Simulation summary

[r2SCAN] Ge1 Si1 (No. 12): cell parameter a = 17.09 angstrom, b = 3.925 angstrom, c-axis lattice parameter = 7.841 angstrom, conventional unit cell angle β = 103.3 °
[PBEsol] As2 Ni2 Sr1, thin film exposing the (101) face, ≈8-Å-thick layer with the outermost As substituted by Ge, indices in the ordered crystal's lattice basis: mean nearest-neighbour distance = 2.423 angstrom, distance between the outermost atomic planes = 6.813 angstrom, dNN between a substituted site and the rest of the film = 2.264 angstrom
[CHGNet 0.3.0 (machine-learned potential)] Hf1 O8 Ti1 Zr2 (No. 1): V/N = 11.7 Å³ per atom
[PBE+D3(BJ)] W3MoSe4Te3S (Pm): cell parameter a = 5.765 angstrom, b = 3.345 angstrom, c-axis lattice parameter = 13.17 angstrom, ρ = 9.010 g/cm3, mean nearest-neighbour distance = 2.550 angstrom, conventional unit cell angle β = 90.33 °
[LDA (VWN)] zinc-blende gallium bismuthide (No. 216), (1 1 0)-oriented surface, 11.2 Å slab (remark: doubtful: it includes the strain energy of another functional's geometry): E_surf = 0.50 J m⁻²
[HSE06@PBE] Cd2 S1 Se1 (No. 156), (11-20)-oriented surface, 8.6 Å slab: ionization potential = 6.59 eV
[HSE06] Sn2SSe (Pmn21), (100) surface, 8.2 Å film: calculated energy band gap = 1.46 eV
[PBEsol] O2 Sr1 Zr1 (No. 160), (11-20)-oriented surface, 7.3 Å slab: ionization potential = 2.57 eV
[r2SCAN+D4] thorium hexaboride (ThB6) (No. 221), (3 1 1)-oriented surface, 3.7 Å slab: workfunction = 3.91 eV [measured: ThB6 (Pm-3m): work function 2.92 eV (thermionic emission)]
[LDA] Se4 Ta1 V1 (No. 187), neutral selenium-site vacancy (next to 3 V), 24-atom simulation cell, -0.8% equibiaxial strain parallel to (0001): mean density of states in a window of roughly ±0.4 eV centred on EF = 0.612 states/eV per atom
[RPBE] 2H-lead(II) iodide, nanosheet, number of layers: 2: ionization potential = 6.22 eV
[LDA] B27 titanium monosilicide, (0 1 0)-oriented surface, 3.6 Å slab: DOS at the Fermi level = 0.706 states/eV per atom
[r2SCAN+rVV10] Al1 Ga1 P2 (No. 156), aluminum-site magnesium (site 2 of 3), substituted fraction x = 1/9 (remark: doubtful: it includes the strain energy of another functional's geometry): substitution energy = 1.33 eV
[revPBE] CdSn3O4, Al substituting for Sn (site 1 of 2) in a sheet, 16.7% Al (remark: doubtful: the average over energy may be far from the value at the Fermi level itself, and can even change the other way): mean density of states in a window of roughly ±0.4 eV centred on EF = 0.175 states/eV per atom
[PBE] Al3PAs2 (P3m1), (11-20) surface, 6.0 Å film: E_surf = 0.80 J m⁻²
[PBEsol] C3 Hf2 Ta1 (No. 164), (10-10)-oriented surface, 5.6 Å slab: mean density of states in a window of roughly ±0.2 eV centred on EF = 0.348 states/eV per atom
[r2SCAN] BiSbSe2Te, P substituting for Te in a sheet, 1 in 7: calculated largest energy gap near the Fermi level = 1.030 eV, calculated energy gap between occupied and unoccupied states = 0.000 eV
[PBEsol] MgO (Fm-3m), (110) surface, 19.3 Å film (remark: doubtful: it includes the strain energy of another functional's geometry): E_surf = 2.36 J m⁻² [measured: MgO (Fm-3m): mean surface energy 1 J/m² (298 K)]
[PBEsol] kotoite (Mg3B2O6), boron-site mercury, doped with 12.5% mercury: total spin magnetic moment of the cell = 1 μ_B, largest local spin magnetic moment μ_spin = 0.429 μ_B
[LDA] Br2 Cd1 I2 Mg1 (No. 25), iodine-site tellurium (next to 2 Cd), substituted fraction x = 1/8: calculated largest energy gap near the Fermi level = 1.665 eV, calculated energy gap between occupied and unoccupied states = 0.000 eV
[WC] HfTiSi2 (P21/m), (010) surface, 7.4 Å film: calculated energy band gap = 0.00 eV
[PET-OMat-S (machine-learned potential)] N8 Sc7 Y1 (No. 12): arithmetic mean of the Voigt and Reuss shear moduli = 143.7 GPa, Young's modulus E in the Hill approximation = 343.3 GPa
[PBE0@PBE] Se2 Sn1 Zn1 (No. 160), nanosheet, number of layers: 3: calculated energy band gap = 1.43 eV
[PBE] Ir3 Pt1 (No. 59), (0 1 0)-oriented surface, 7.7 Å slab (remark: doubtful: it includes the strain energy of another functional's geometry): E_surf = 2.56 J m⁻²